Calculated properties

| crystal | space group | method | elastic Debye temperature θD [K] |
|---|---|---|---|
| Cd4Hg2Se5S | P3m1 | PET-OMat-S (machine-learned potential) | 173.3 |